A nearest-neighbor Va_O–S_O pair in β-Ga2O3 was studied in DFT-HSE06, where its binding energy E_b (positive = bound) for S_O^+2 + Va_O^+2 ⇌ (S_O-Va_O)^+4 equals -0.33 eV, its binding energy E_b (positive = bound) for S_O^0 + Va_O^+2 ⇌ (S_O-Va_O)^+2 equals 0.55 eV and its binding energy E_b (positive = bound) for S_O^0 + Va_O^0 ⇌ (S_O-Va_O)^0 equals 0.07 eV. C on O's site next to Ta on Hf's site in monoclinic HfO2 (space group P21/c) was studied in DFT-HSE06 (remark: the host may rearrange around C_O–Ta_Hf(+5); C_O–Ta_Hf(+5) may not be converged), where its binding energy E_b (positive = bound) for C_O^+4 + Ta_Hf^+1 ⇌ (C_O-Ta_Hf)^+5 equals -0.85 eV. B on N's site next to Mg on B's site in h-BN (space group P63/mmc) was studied in DFT-HSE06 (remark: B_N–Mg_B(+3) may not be converged; B_N(+1) may not be converged), where its binding energy E_b (positive = bound) for Fermi energy at the valence band edge equals 7.87 eV. A nearest-neighbor H_i–Zn_Ga pair in InGaZnO4 (indium gallium zinc oxide) (space group P2/m, monoclinic) (ordered arrangement of the alloy atoms) was studied in DFT-HSE06, where its binding energy E_b (positive = bound) for Fermi energy at the valence band edge equals 0.07 eV, its binding energy E_b (positive = bound) for Fermi energy at mid-gap equals 0.61 eV, its binding energy E_b (positive = bound) for Fermi energy at the conduction band edge equals 0.61 eV and its binding energy E_b (positive = bound) for neutral defects equals 2.99 eV. Ge on La's site next to interstitial H in hexagonal La2O3 (space group P-3m1) was studied in DFT-HSE06 (remark: some electrons of Ge_La–H_i(-3) may be the host's own; the host may rearrange around Ge_La–H_i(-3)), where its binding energy E_b (positive = bound) for Fermi energy at the conduction band edge equals -1.34 eV. Within DFT-r2SCAN, a nearest-neighbor Ti_Hf–Ga_Hf pair in HfZrO4 (hafnium zirconium oxide) (space group Pc, monoclinic) (ordered arrangement of the alloy atoms) (remark: some electrons of Ga_Hf–Ti_Hf(-4) may be the host's own; the host may rearrange around Ga_Hf–Ti_Hf(-4)) is found to have a binding energy E_b (positive = bound) for Ga_Hf^-2 + Ti_Hf^-2 ⇌ (Ga_Hf-Ti_Hf)^-4 of -0.34 eV. Within DFT-r2SCAN, a nearest-neighbor Zn_In–C_O pair in bixbyite In2O3 (space group Ia-3, cubic) (remark: C_O–Zn_In(+5) may not be converged; C_O(+6) may not be converged) is found to have a binding energy E_b (positive = bound) for C_O^+6 + Zn_In^-1 ⇌ (C_O-Zn_In)^+5 of 4.04 eV. Within DFT-HSE06, a nearest-neighbor Sc_Si–B_C pair in 4H-SiC (remark: B_C–Sc_Si(+3) can rearrange into a lower defect; B_C–Sc_Si(+3) has rearranged away from the named sites; B_C–Sc_Si can rearrange into a lower defect) is found to have a binding energy E_b (positive = bound) for B_C^+1 + Sc_Si^0 + 2 h⁺ ⇌ (B_C-Sc_Si)^+3 of 1.92 eV. A nearest-neighbor Y_Zr–La_Zr pair in baddeleyite (ZrO2) was studied in PBE0 (remark: the host may rearrange around La_Zr–Y_Zr(+1); the host may rearrange around La_Zr(+1)), where its binding energy E_b (positive = bound) for La_Zr^+1 + Y_Zr^0 ⇌ (La_Zr-Y_Zr)^+1 equals 0.92 eV. A nearest-neighbor Se_Si–Ga_Si pair in diamond cubic Si was studied in DFT-r2SCAN, where its binding energy E_b (positive = bound) for Ga_Si^-1 + Se_Si^+2 ⇌ (Ga_Si-Se_Si)^+1 equals 1.38 eV and its binding energy E_b (positive = bound) for Ga_Si^-1 + Se_Si^+1 ⇌ (Ga_Si-Se_Si)^0 equals 0.97 eV. A nearest-neighbor Na_i–Hf_Si pair in alpha-quartz SiO2 (space group P3_221, trigonal) was studied in DFT-HSE06 (remark: the host may rearrange around Hf_Si–Na_i(-1); the host may rearrange around Na_i(-1)), where its binding energy E_b (positive = bound) for Hf_Si^0 + Na_i^-1 ⇌ (Hf_Si-Na_i)^-1 equals 1.12 eV. A nearest-neighbor Te_As–S_As pair in CuAu-I ordered GaInAs2 (space group P-4m2, tetragonal) (ordered arrangement of the alloy atoms) was studied in DFT-HSE06, where its binding energy E_b (positive = bound) for S_As^+1 + Te_As^+1 ⇌ (S_As-Te_As)^+2 equals -0.24 eV. A nearest-neighbor Te_As–O_As pair in zincblende GaAs (space group F-43m, cubic) was studied in DFT-r2SCAN (remark: the host may rearrange around O_As–Te_As(0); the host may rearrange around O_As(-1)), where its binding energy E_b (positive = bound) for O_As^-1 + Te_As^+1 ⇌ (O_As-Te_As)^0 equals 0.84 eV. A nearest-neighbor H_i–O_N pair in sinoite (Si2N2O) was studied in PBE0 (remark: the host may rearrange around O_N–H_i(-2)), where its binding energy E_b (positive = bound) for O_N^-1 + H_i^-1 ⇌ (O_N-H_i)^-2 equals 0.35 eV. Within DFT-r2SCAN, P on Si's site next to interstitial O in β-Si3N4 (space group P63/m) (remark: the host may rearrange around P_Si–O_i(-3); the host may rearrange around O_i(-2)) is found to have a binding energy E_b (positive = bound) for P_Si^-1 + O_i^-2 ⇌ (P_Si-O_i)^-3 of 0.09 eV. Within DFT-HSE06, a nearest-neighbor Zn_Cu–Zn_Cu pair in cuprite (Cu2O) (remark: the host may rearrange around Zn_Cu–Zn_Cu(-1)) is found to have a binding energy E_b (positive = bound) for Zn_Cu^-1 + Zn_Cu^0 ⇌ (Zn_Cu-Zn_Cu)^-1 of 1.00 eV. A nearest-neighbor Va_Sn–F_O pair in rutile SnO2 (space group P4_2/mnm, tetragonal) was studied in PBE0 (remark: the host may rearrange around F_O–v_Sn(0); F_O–v_Sn can rearrange into a lower defect; the host may rearrange around v_Sn(-1); v_Sn can rearrange into a lower defect), where its binding energy E_b (positive = bound) for F_O^+1 + Va_Sn^-1 ⇌ (F_O-Va_Sn)^0 equals 1.86 eV. Within DFT-HSE06, a nearest-neighbor Al_Zn–Al_Zn pair in ZnTe (zinc telluride) (space group F-43m, cubic) is found to have a binding energy E_b (positive = bound) for Fermi energy at the valence band edge of -0.34 eV, a binding energy E_b (positive = bound) for Fermi energy at mid-gap of -0.34 eV, a binding energy E_b (positive = bound) for Fermi energy at the conduction band edge of 0.66 eV and a binding energy E_b (positive = bound) for neutral defects of 0.66 eV. Within DFT-HSE06, a nearest-neighbor Si_In–P_In pair in ZB InP is found to have a binding energy E_b (positive = bound) for Fermi energy at the valence band edge of -0.70 eV, a binding energy E_b (positive = bound) for Fermi energy at mid-gap of -0.15 eV, a binding energy E_b (positive = bound) for Fermi energy at the conduction band edge of 0.57 eV and a binding energy E_b (positive = bound) for neutral defects of 0.57 eV. Within PBE0, a nearest-neighbor Va_La–Si_Al pair in rhombohedral AlLaO3 (remark: the host may rearrange around Si_Al–v_La(+1)) is found to have a binding energy E_b (positive = bound) for Si_Al^+1 + Va_La^0 ⇌ (Si_Al-Va_La)^+1 of 0.12 eV. Within DFT-r2SCAN, a nearest-neighbor Ga_Al–C_Al pair in α-Al2O3 (space group R-3c, rhombohedral) (remark: C_Al–Ga_Al(-1) has rearranged away from the named sites) is found to have a binding energy E_b (positive = bound) for C_Al^-1 + Ga_Al^0 ⇌ (C_Al-Ga_Al)^-1 of 0.41 eV. N on C's site next to a vacancy of C in C (space group Fd-3m) was studied in DFT-HSE06, where its binding energy E_b (positive = bound) for Fermi energy at the valence band edge equals 1.07 eV, its binding energy E_b (positive = bound) for Fermi energy at mid-gap equals 3.52 eV, its binding energy E_b (positive = bound) for Fermi energy at the conduction band edge equals 3.49 eV and its binding energy E_b (positive = bound) for neutral defects equals 4.66 eV. Al on Y's site next to Ge on Y's site in cubic Y2O3 (space group Ia-3) was studied in DFT-HSE06, where its binding energy E_b (positive = bound) for Al_Y^+1 + Ge_Y^+1 ⇌ (Al_Y-Ge_Y)^+2 equals 0.61 eV, its binding energy E_b (positive = bound) for Al_Y^0 + Ge_Y^+1 ⇌ (Al_Y-Ge_Y)^+1 equals 0.56 eV and its binding energy E_b (positive = bound) for Al_Y^0 + Ge_Y^-1 ⇌ (Al_Y-Ge_Y)^-1 equals 0.67 eV. Within DFT-HSE06, a nearest-neighbor N_O–Ga_Ge pair in rutile GeO2 (space group P4_2/mnm, tetragonal) is found to have a binding energy E_b (positive = bound) for Ga_Ge^-1 + N_O^0 ⇌ (Ga_Ge-N_O)^-1 of -0.17 eV and a binding energy E_b (positive = bound) for Ga_Ge^-1 + N_O^-1 ⇌ (Ga_Ge-N_O)^-2 of -0.84 eV.